{"formula": "bare NiSi(010), in the setting Pnma, whose b is the shortest axis", "case": "surface Si atom (bonded to 4 Ni and Si, and to S of the adsorbate; level with the adsorbate-free surface's top heavy atom; one of 2 alike) beside adsorbed atomic S, coverage 0.89 per nm²", "xc": "r²SCAN+rVV10", "remark": "the thin slab distorts; the surface is metastable, as it has a lower form; a bond of the surface opens", "shortest Si–Ni bond [Å]": 2.27, "length of the longest silicon–nickel bond [Å]": 2.39, "internuclear distance of the silicon-silicon bond [Å]": 2.55, "Si–S bond length to the adsorbate [Å]": 2.24}